Simulation summary

When Si₃CN₄ in Pm is calculated with GGA-PBEsol, the formation energy from the elements is -0.5 eV atom⁻¹.

When Nb₄AlGeC₂ in P-6m2 is calculated with r²SCAN, the V/N is 14 A^3/atom.

We ran PET-MAD-S 1.6 (machine-learned potential) on Ta₂VSi₂C₅ in P3m1 and found that its lowest ω_opt(Γ) (< 0 if imaginary) is 70.60 cm^-1.

When LiBa₂RuO₆ in Fm-3m is calculated with WC, the N(E) within ~0.2 eV of EF is 0.547 states/eV per atom.